tetragonal TaCuZn (I4mm, No. 107) by DFT (r2SCAN) (remark: metallic, and in good metals electrons carry most of the heat) => B/G ratio 2.22, vl 4.70 km s⁻¹, shear-wave speed cs 2.49 km s⁻¹, Debye sound velocity vD 2.79 km s⁻¹, T_Debye 342 K, minimum lattice thermal conductivity 0.91 W/(m·K)
imiterite (Ag2HgS2) (P21/c, No. 14) by DFT (r2SCAN) => B/G ratio 4.51, vl 3.19 km s⁻¹, shear-wave speed cs 1.32 km s⁻¹, Debye sound velocity vD 1.49 km s⁻¹, T_Debye 162 K, minimum lattice thermal conductivity 0.43 W/(m·K)